Calculated properties

[RPBE] Mn diffusion along the (11-21)[1-100] symmetric tilt grain boundary in hcp Ru (remark: the same calculation in r2SCAN missed its lab check): activation enthalpy of diffusion in the [1-100] direction, including any defect formation enthalpy = 2.96 eV, activation enthalpy of diffusion in the [11-2-6] direction, including any defect formation enthalpy = 2.96 eV, activation energy in the easiest direction minus the bulk value = -1.68 eV, effective boundary activation energy with segregation, Qgb + E_seg, minus the bulk activation energy (lowest-Q direction) = -1.96 eV